Computed values

compound & space group & case & theory & result \\
\hline
CrCdInF6 & P312 & - & DFT-r2SCAN & lowest q = 0 optical phonon frequency ν$_{opt}$ (minus sign if imaginary) 50.22 cm-1 \\
GaI & C2/m & - & r²SCAN+D3(BJ) & lowest q = 0 optical phonon frequency ν$_{opt}$ (minus sign if imaginary) 14.95 cm-1 \\
YAgSe$_2$ & P2$_1$2$_1$2$_1$ & - & DFT-r2SCAN & lowest q = 0 optical phonon frequency ν$_{opt}$ (minus sign if imaginary) 27.54 cm-1 \\
Ga2AlAsP4 & Amm2 & - & DFT-HSE06 & lowest q = 0 optical phonon frequency ν$_{opt}$ (minus sign if imaginary) 62.78 cm-1 \\
B$_5$N$_4$P & I-4 & ε_[001] = +2.4%, uniaxial & DFT-r2SCAN & lowest q = 0 optical phonon frequency ν$_{opt}$ (minus sign if imaginary) 509.8 cm-1; orientation-averaged phonon thermal conductivity at 300 K 151.6 W m-1 K-1; lattice contribution to the thermal conductivity normal to the c axis at 300 K 150.3 W m-1 K-1; κ$_L$,c(300 K) 154.3 W m-1 K-1; average lattice thermal conductivity of the isotopically pure crystal at 300 K 174.3 W m-1 K-1 \\
Ti$_3$InZn$_2$ & P4/mmm & - & PET-OMAD-S (machine-learned potential) & lowest q = 0 optical phonon frequency ν$_{opt}$ (minus sign if imaginary) 88.85 cm-1 \\
Si$_4$GeSn$_3$ & Cm & -3% strain along [100], no Poisson relaxation & DFT-r2SCAN & lowest q = 0 optical phonon frequency ν$_{opt}$ (minus sign if imaginary) 58.58 cm-1 \\
Fr$_2$ZnH$_4$ & I4/mmm & - & SOGGA & lowest q = 0 optical phonon frequency ν$_{opt}$ (minus sign if imaginary) -335.6 cm-1; mean electronic dielectric constant ε$_∞$ 5.707; orientationally averaged refractive index in the long-wavelength limit 2.389 \\
CsMg4P2As & P4/mmm & - & DFT-PBEsol & lowest q = 0 optical phonon frequency ν$_{opt}$ (minus sign if imaginary) 36.14 cm-1 \\
ZnSnAsSb & I2$_1$2$_1$2$_1$ & - & DFT-r2SCAN & lowest q = 0 optical phonon frequency ν$_{opt}$ (minus sign if imaginary) 55.83 cm-1; orientation-averaged phonon thermal conductivity at 300 K 11.27 W m-1 K-1; average lattice thermal conductivity of the isotopically pure crystal at 300 K 11.51 W m-1 K-1 \\
Pb$_2$SSe & C2/m & (001)-plane biaxial strain: -3% & DFT-PBEsol & lowest q = 0 optical phonon frequency ν$_{opt}$ (minus sign if imaginary) 43.14 cm-1 \\
Sc2WN4 & Fddd & - & DFT-r2SCAN & lowest q = 0 optical phonon frequency ν$_{opt}$ (minus sign if imaginary) 52.62 cm-1 \\
MgZnSe$_2$ & R-3m & (0001)-plane biaxial strain: +1% & DFT-PBEsol & lowest q = 0 optical phonon frequency ν$_{opt}$ (minus sign if imaginary) 47.42 cm-1 \\
AgIn$_2$AsS$_2$ & I-4m2 & at a pressure of 4 GPa & DFT-r2SCAN & lowest q = 0 optical phonon frequency ν$_{opt}$ (minus sign if imaginary) 25.39 cm-1 \\
Cr2Ta2C3 & C2/m & - & DFT-r2SCAN & lowest q = 0 optical phonon frequency ν$_{opt}$ (minus sign if imaginary) 128.9 cm-1 \\
Sr2AsI & R-3m & - & DFT-PBEsol & lowest q = 0 optical phonon frequency ν$_{opt}$ (minus sign if imaginary) 58.88 cm-1 \\
Sn$_3$InO & Pm-3m & (001)-plane biaxial strain: -2% & SevenNet-l3i5 (machine-learned potential) & lowest q = 0 optical phonon frequency ν$_{opt}$ (minus sign if imaginary) -312.4 cm-1 \\
AuZn$_5$ & P-62m & - & BEEF-vdW & lowest q = 0 optical phonon frequency ν$_{opt}$ (minus sign if imaginary) 62.60 cm-1 \\
Cd$_3$Sn$_3$S$_2$Se$_4$ & P-3m1 & - & PET-OMAD-S (machine-learned potential) & lowest q = 0 optical phonon frequency ν$_{opt}$ (minus sign if imaginary) 33.92 cm-1 \\
In$_4$BAs$_2$PSb$_2$ & Cm & -2.4% biaxial strain in (001), no Poisson relaxation & MACE-MPA-0 (machine-learned potential) & lowest q = 0 optical phonon frequency ν$_{opt}$ (minus sign if imaginary) 42.90 cm-1 \\
MgGa2GeN4 & Pmm2 & - & DFT-PBEsol & lowest q = 0 optical phonon frequency ν$_{opt}$ (minus sign if imaginary) 137.9 cm-1 \\
In$_3$AlP$_4$ & Pmm2 & - & DFT-r2SCAN & lowest q = 0 optical phonon frequency ν$_{opt}$ (minus sign if imaginary) 66.18 cm-1; orientation-averaged phonon thermal conductivity at 300 K 29.96 W m-1 K-1; average lattice thermal conductivity of the isotopically pure crystal at 300 K 30.07 W m-1 K-1 \\
CaPtPb$_2$O$_6$ & Cmmm & ε_[100] = +4.5%, uniaxial & DFT-HSE06 & lowest q = 0 optical phonon frequency ν$_{opt}$ (minus sign if imaginary) 51.31 cm-1 \\
antiperovskite Sr3SnO & Pm-3m & -0.8% uniaxial strain along [001] & AM05 & lowest q = 0 optical phonon frequency ν$_{opt}$ (minus sign if imaginary) 83.52 cm-1 \\